Calculated properties

[MACE-MPA-0 (machine-learned potential)] Hf₂Co₆B (space group P4/mmm, No. 123), vanadium-for-Hf substitution, 1 in 8: substitutional energy = 1.20 eV
[SevenNet-0 (machine-learned potential)] SrIrZn2 (space group R-3m): minimum optical phonon frequency ω_min at the Γ point (imaginary modes negative) = 49.73 cm⁻¹
[r2SCAN] Sc₅GeTe₄ (space group I4/m, No. 87): average volume per atom = 24.7 Å3/atom
[HSE06] NaCdSbS₃ (space group C2/c, No. 15): ΔEf = -0.74 eV per atom
[r²SCAN+rVV10] Mo2CoNi (space group P4/mmm), neutral Co vacancy, 32-atom cell: density of electronic states g(E) within roughly 0.4 eV on either side of the Fermi level = 0.763 states/eV per atom, spin polarisation near the Fermi level = 11.94 %, net spin magnetisation per cell = 5.505 μ_B, largest atomic spin magnetic moment = 1.458 μ_B
[r²SCAN+SOC] KAuBr₃ (space group C2/m, No. 12), (100)-oriented surface, 5.4 Å film (remark: doubtful: it includes the strain energy of another functional's geometry): E_surf = 0.16 J m⁻²
[PBEsol] Rb₂NaRuF₆ (space group Fm3̄m, No. 225), (110)-oriented surface, 9.0 Å film: E_surf = 0.41 J m⁻²
[PBEsol] Zr₂CoSi (space group Pmc2₁, No. 26): elastic Debye temperature θD = 381.8 K